First-principles data

Crystal & Case & Theory & Remark & Piezo coefficient d33 [pm/V] & Piezo coefficient d31 [pm/V] & Piezo coefficient d15 [pm/V] & d33,f of a substrate-clamped film along the c axis [pm/V] \\
\hline
chromium-doped wurtzite AlN (41.7% of cation sites) & 0 GPa, Al₂₈Cr₂₀N₄₈ quasirandom supercell, single configuration, one polar domain & HSE06 & the same calculation in r2SCAN+rVV10 missed its lab check; an electronic state is unsure & 163.6 & -49.8 & 0.0 & 32.79 \\
AlN (wurtzite), Be content 16.7% and Hf content 16.7% of cation sites & 0 GPa, Al₃₂Be₈Hf₈N₄₈ quasirandom supercell, single configuration, one polar domain & LDA & the same calculation in r2SCAN+rVV10 missed its lab check & 16.8 & -6.3 & -2.0 & 10.18 \\